First-principles data

Si(100)-(2×1), with one OH and one H on each dimer, and every OH on the same side of the row, band of the Hf-O stretch of O bonded to Hf and Si (mixed with the motion of the slab's own bonds; one mode per cell) at the reacting site after the step O-H* + Hf(NEtMe)4 → O-Hf(NEtMe)3* + HNEtMe, 1.2 nm² cell; DFT (PBEsol) (remark: the product may have lower forms); harmonic wavenumber: 457 cm-1
quartz (silicon(IV) oxide) [No. 154], S_O–P_Si center, charge -1, C1 symmetry, local vibrational mode: the 2nd highest of 2 found about its light atoms, mostly of atoms other than the defect's P, in a phonon gap; RPBE at r2SCAN's lattice (remark: its lab check passed, but had no case like this; further local modes may be missing); harmonic wavenumber: 892 cm-1